Simulation summary

Formula; Case; Method; Remark; Activation energy of the vacancy hop relative to Mo's own (barrier difference less binding) [eV]
substitutional Sn on the Mo site in amorphous Mo2C; mean of the per-site values; DFT-r2SCAN; "not checked against measurements; a learned potential made the glass; some hops differ from the host atom's; only 2 sites gave a value; sites were chosen for an easy hop of the host's atom"; -0.99